Calculations on the wet-etch step in which aqueous H<sub>2</sub>O<sub>2</sub> breaks the Y-O bond of the Y<sub>2</sub>O<sub>3</sub> cluster model Y(OH)F(H<sub>2</sub>O)-OY(OH)<sub>2</sub>(H<sub>2</sub>O) while keeping its own O-O bond (3 further explicit waters, etchant at 1 mol/L, a path on which the metal first binds the new group) with ωB97M-V/SMD//B3LYP-D4 (remark: this method missed its lab check; includes the metal's uptake of water; the metal may hold too few waters; forms with a further bridge, which can be much lower, were left out) yield a ΔE<sub>elec</sub> of the reactant complex vs. separated reactants of -140.3 kJ/mol, an E<sub>el</sub>(TS1) − E<sub>el</sub>(separated reactants) for Y–O bond formation with H transfer of -121.8 kJ/mol, a ΔE<sub>el</sub> of the intermediate vs. separated reactants (scissile bond intact, new non-aqua ligand on the metal) of -174.4 kJ/mol, an electronic energy of the second saddle point (Y-O breaking) relative to the separated-reactant asymptote of -129.4 kJ/mol and a relative electronic energy of the product complex (separated reactants set to zero) of -138.0 kJ/mol.

Calculations on a Si interstitial defect (Si<sub>i</sub>) in NZr in Fm-3m with optB86b-vdW on r2SCAN geometries (remark: not checked against measurements; it pushes an atom of N off its site) yield a solution energy of Si relative to bulk Si of 7.12 eV.

With ωB97M-V//ωB97X-D3(BJ), we obtain for gaseous VO(NH2)2⁻ (anion of: diamidooxovanadium) a lowest-energy spin multiplicity of 3.

With rev-vdW-DF2, we obtain for C<sub>2</sub>H<sub>2</sub>* on Co/Si-terminated CoSi(100) a change in zero-point energy upon adsorption of 0.1 eV, an adsorbate net charge from Bader charge analysis of -1.10 e, an adsorption-induced work function change at a coverage of one adsorbate per 1.17 nm² of -0.15 eV and a highest harmonic wavenumber of the adsorbate of 3033 1/cm.

Calculations on the reaction Mo(cht)(CO)3 → Mo(cht)(CO)2* + CO (Mo(cht)(CO)3 = tricarbonyl(cycloheptatriene)molybdenum) on non-crystalline Ta<sub>2</sub>O<sub>5</sub> with 4.7 surface OH groups per square nanometer (1.27 nm² cell) with r2SCAN+rVV10 (remark: not checked against measurements; one patch of a glass that a learned potential made; other bonds change too; the slab has a lower form) yield an energy change of reaction from isolated reactants to adsorbed products of -0.62 eV, an E(separated products) − E(separated reactants) of -0.09 eV and a product desorption energy of 0.53 eV.

Calculations on O_i defect in amorphous In-Ga-Zn oxide, cation ratio In:Ga:Zn = 2:1:2 (at a site where it rests at charge 0 as a peroxide ion, with O bonded to Ga at 2.05 Å, In at 2.24 Å, and O bonded to Ga at 1.91 Å, In at 2.21 Å) with DD-PBE0 (remark: a learned potential made the glass; not checked against measurements, and a related check on crystals missed; a single hole may be bound too weakly; one site in one model) yield an effective correlation energy U of -0.47 eV.

Calculations on ligand loss from Al(N(CH<sub>3</sub>)<sub>2</sub>)2Cl* to give Al(N(CH<sub>3</sub>)<sub>2</sub>)Cl* and N(CH<sub>3</sub>)<sub>2</sub>* on aluminum/cobalt-terminated CoAl(110) with r2SCAN+rVV10//rev-vdW-DF2 (remark: the same calculation in rev-vdW-DF2 missed its lab check; the barrier may be far too high, as the path may not begin at the reactant's lowest pose; the slab's lower magnetic state isn't used) yield an activation energy (E<sub>a</sub>) relative to the adsorbed reactant state of 0.27 eV and an apparent activation energy relative to the gas-phase reactant of -2.42 eV.

Calculations on the reaction O-H* + Si2H6 → O-SiH2(SiH3)* + H2 (first ligand exchange) on non-crystalline SiO<sub>2</sub> bearing 4.1 surface OH groups per nm² (1.45 nm² cell) with r2SCAN+rVV10 (remark: one patch of a glass that a learned potential made) yield an E<sub>HOMO</sub> − E<sub>vac</sub> of the slab after the reaction step with any gaseous product removed of -7.52 eV, a slab LUMO energy relative to vacuum after the reaction step (any gaseous product removed) of -1.91 eV and a difference in surface-normal dipole per cell, reacted surface without any gaseous product minus the step's starting surface (positive towards the vacuum) of 0.02 e Å.

With r2SCAN+rVV10, we obtain for HF-adsorbed anatase TiO<sub>2</sub>(101) (0.9 HF/nm², initially bare) (1.16 nm² cell) a mean Bader charge of added F bonded to 1 Ti of -0.65 e and a r(F-Ti), average bond length for added F atoms bonded to 1 Ti of 1.793 angstrom.

With r²SCAN, we obtain for an H atom (of a hydroxyl; nearest O at 0.970 and 1.96 Å; its O has Zn at 2.06 Å (which has 5 O), Ga at 2.11 Å (5 O), In at 2.49 Å (6 O)) at interstitial H (charge -1; as a hydroxyl; nearest metals Zn at 2.5 Å, Ga at 2.5 Å, In at 2.7 Å, In at 2.8 Å and Ga at 3.0 Å) in a-InGaZnO (In:Ga:Zn = 3:2:1) (remark: such values missed their lab check, which had only other elements; a learned potential made the glass; metals trap two of the electrons, and in HSE06 such forms are almost never as stable as charge +1) a NQCC C_Q for ²H of 0.275 MHz and a quadrupolar asymmetry parameter η<sub>Q</sub> of 0.06.

Calculations on gaseous BOCl2 (name: dichlorooxoboron) with r2SCAN-D4//ωB97X-D3(BJ) (remark: not checked against measurements) yield an adiabatic ionization energy (rearranged cation) of 10.88 eV, a vertical electron affinity (VEA) of 3.33 eV, an adiabatic electron affinity (AEA) of 3.91 eV and a VDE (anion) of 4.41 eV.

Calculations on tetrakis(tert-butoxo)hafnium adsorbed on bare C54-TiSi2(001) (1.57 nm² cell) with r2SCAN+rVV10 (remark: the slab has a lower form) yield a change in the cell's dipole moment on adsorption (positive if its positive end points outward) of 0.62 e Å, a change in work function upon adsorption of -0.75 eV, a vibrational zero-point term in the adsorption energy of 0.06 eV and an entropy of adsorption in the harmonic approximation at 250 °C and 1 bar of -320 J/(mol K).

Calculations on the elementary step SiHCH2CHCH2* + * → SiCH2CHCH2* + H* on NiSi2(111) with Si termination with rev-vdW-DF2 (remark: this method missed its lab check) yield an activation energy (E<sub>a</sub>) relative to the adsorbed reactant state of 0.76 eV.

With r2SCAN ΔSCF on r2SCAN+rVV10 geometries, we obtain for a C atom (bonded to 3 H and Si; C-Si 1.87 Å; one of 3 alike) of intact adsorbed SiMe4 on (2×2)-O/Ru(0001) (0.25 ML, hcp hollow) (coverage 0.99 per nm²) (remark: not checked against measurements; the hole is probably overscreened in this small cell) a core-level C 1s binding-energy shift (relative to C bonded to 3 H and Si in gaseous SiMe4, after adding the adsorbate-free surface's work function) of -0.71 eV and a final-state (screening) part of the C 1s shift (relative to C bonded to 3 H and Si in gaseous SiMe4, after adding the adsorbate-free surface's work function) of -1.42 eV.

With ωB97M-V/SMD//B3LYP-D4, we obtain for the aqueous cleavage of the Si-O bond of Si(OH)2-O in the ring Si(OH)2O(SiH2O)2 (a cluster model of strained SiO2) by acid hydrolysis with H3O⁺ (3 further explicit waters, etchant at 1 mol/L, associative path) (remark: this method missed its lab check; probably too high, as the hydronium must stay beside the bond) a Gibbs free energy barrier at 25 °C (largest rise from the reactants or any preceding minimum) of 93.7 kJ/mol, a log10(k<sub>Eyring</sub>/s⁻¹) per bond at 25 °C with 1 mol/L etchant of -3.6 and a log_10 of the per-bond second-order Eyring rate constant (M⁻¹ s⁻¹) at 25 °C in the dilute limit of -3.6.

Calculations on an In atom (neighbours O at 2.08, 2.13, 2.18, 2.20 and 2.22 Å; nearest metal Zn at 3.04 Å; 3.1 Å from the defect) at interstitial H (charge 0; as H on metal; nearest metals In at 2.2 Å, Ga at 2.7 Å, Ga at 2.9 Å, Zn at 3.0 Å and Zn at 3.0 Å) in a-InGaZnO (In:Ga:Zn = 1:3:2) with LAK on r2SCAN geometries (remark: a learned potential made the glass; this form is never the stable one in HSE06) yield a local s spin magnetization inside the PAW sphere of -0.001 electrons, an atomic p spin population (PAW sphere) of -0.001 electrons and a net spin of d character in the atom's projector augmented-wave sphere of 0.000 electrons.